Simulation summary

threefold-coordinated Si atom bonded to two Si and one O, close to the Al2O3/Si(001) interface, 0.6 Å into the Si from interface 2, the lower (001) face of Si against Al2O3, total charge 0, reaction: Si-H + H2O → Si-OH + H2 by HISS (remark: one path at one site in one model; not checked against measurements) → IS energy vs. isolated neutral passivated site + H2O(g) -0.73 eV, relative energy of the transition structure (zero: neutral passivated defect alone + gaseous H2O) 0.84 eV, relative energy of the final state (zero = neutral passivated site alone + H2O gas) -0.97 eV